Simulation summary

Q: What does rev-vdW-DF2 give for the H-transfer step from adsorbed BH2I to the Mo(321) surface, BH2I* → BHI* + H*?
A: The breaking B-H bond distance at the TS is 2.01 Å, the magnitude of the TS imaginary frequency with the slab atoms held fixed is 790 1/cm, the Bader charge on the adsorbate in the transition state (net) is -0.95 e and the ZPVE correction to the forward barrier height is -0.11 eV.